DFT results

Compound  Case  Functional  Remark  P effective coordination number  Maximum displacement of phosphorus atoms from their ideal sites [Å]  Average In bond length [Å]  Length of the shortest bond to any indium atom [Å]  In effective coordination number  Maximum displacement of indium atoms from their ideal sites [Å]
rutile-structured TiO2 with Ti-site co-substitution of 1 In and 1 P per 16-f.u. supercell  lowest arrangement found, stress-free, space group Cm  r²SCAN+rVV10  not checked against measurements  4.9  0.36  2.118  2.086  6  0.07